First-principles data

As on Ge's site next to a vacancy of Ge in diamond-cubic Ge in Fd-3m (at the measured lattice, charge 0, spin 1/2, about Cs symmetry, nucleus: Ge with 4 Ge at 2.44 to 2.47 Å, 4.19 Å from the atom with the most spin, mean of 2 alike) was studied in DD-PBE0 on HSE06 geometries (remark: probably depends on the cell's size; sensitive to the k-mesh; rough, as it's sensitive to the k-mesh; the isotropic part lacks core polarization), where its isotropic ⁷³Ge hyperfine coupling a equals -5.70 MHz and its axial ⁷³Ge hyperfine coupling b (A∥ = a + 2b) equals -2.17 MHz.